Ca4Ni3CoSi8O24 (space group P2); r2SCAN+U; elastic constant (C44): 71.7 GPa; elastic constant (C55): 64.6 GPa; elastic constant (C66): 73.7 GPa; elastic constant (C15): -44.2 GPa; elastic constant (C25): -7.0 GPa; elastic constant (C35): -9.7 GPa
triclinic C10H16Cl4N6Pd (space group P-1); r2SCAN+rVV10; elastic constant (C11): 24.5 GPa; elastic constant (C12): 12.3 GPa; elastic constant (C13): 16.5 GPa; elastic constant (C22): 33.3 GPa; elastic constant (C23): 13.7 GPa; elastic constant (C33): 23.1 GPa
Sc4Ni2RhIn (space group R-3m); r2SCAN meta-GGA; elastic constant (C11): 169 GPa; elastic constant (C12): 83.1 GPa; elastic constant (C13): 68.2 GPa; elastic constant (C33): 181 GPa; elastic constant (C44): 39.2 GPa; elastic constant (C14): -2.2 GPa
MgSnTeO6 (space group P321); r2SCAN meta-GGA; elastic constant (C11): 284 GPa; elastic constant (C12): 110 GPa; elastic constant (C13): 99.1 GPa; elastic constant (C33): 190 GPa; elastic constant (C44): 78.1 GPa; elastic constant (C14): 7.2 GPa